Calculated properties

We ran r²SCAN on the ZnCd4S4Te (100) surface (space group Imm2) (8.3 Å film) and found that its calculated smallest direct gap is 1.335 eV.
When the In2AgSbTe2 (010) surface (space group Cmc2_1) (11.8 Å film) is calculated with r²SCAN, the calculated smallest direct gap is 0.984 eV.
When the cesium gold selenide CsAuSe3 (space group C2/c) is calculated with HSE, the calculated smallest direct gap is 2.332 eV.
We ran HSE on a (11-20) surface slab of Rb-Na-Tl-Bi compound RbNaTlBi (about 11 Å thick (on the ordered crystal's own axes), with Li for the outermost Na) and found that its calculated smallest direct gap is 1.222 eV.
We ran r²SCAN on a (001)-oriented surface of yttrium lead telluride Y2PbTe4 (space group C2/m) (6.8 Å film) and found that its calculated smallest direct gap is 0.658 eV.
When the Ga3P2As (010) surface (space group Cc) (17.5 Å film) is calculated with HISS, the calculated smallest direct gap is 2.375 eV.
When a (110)-oriented surface of titanium iron platinum antimonide Ti2FePtSb2 (space group I-42d) (8.5 Å film) is calculated with r²SCAN, the calculated smallest direct gap is 0.340 eV.
We ran SOGGA on a (100) surface slab of MgRb2HF3 (about 10 Å thick ({100} on the underlying tetragonal axes), with K for the outermost Rb) and found that its calculated smallest direct gap is 4.023 eV.
We ran HSE06+D3 on the tantalum molybdenum rhenium selenide TaMoReSe6 (space group Cm) and found that its calculated smallest direct gap is 1.445 eV.
We ran HSE on the orthorhombic lanthanum yttrium oxide (100) surface (space group Pnma) (12.1 Å film) and found that its calculated smallest direct gap is 4.446 eV.
We ran HISS on the PbAgSeF (101) surface (space group P4/nmm) (11.2 Å film) and found that its calculated smallest direct gap is 2.100 eV.
We ran HSE on Cu2MgSiSSe3 (space group Cm) and found that its calculated smallest direct gap is 2.249 eV.